[DD-r2SCAN] rhombohedral LaAlO3 in R-3c, Ca on La's site next to a vacancy of O, in its lowest form at each charge (remark: rough, as the host's stress is far from linear; not checked against measurements): pressure coefficient of the transition level's height above the valence band (+1/0) = -2 meV/GPa, pressure coefficient of the transition level's depth below the conduction band (+1/0) = -6 meV/GPa
[r2SCAN] low quartz (silicon(IV) oxide), N_O–Al_Si complex, lowest-energy configuration for each charge state (remark: depends on the cell's size; its two charges lie on unlike sites or axes; not checked against measurements): pressure coefficient of the transition level's height above the valence band (+1/0) = 102 meV/GPa, pressure coefficient of the transition level's depth below the conduction band (+1/0) = -9 meV/GPa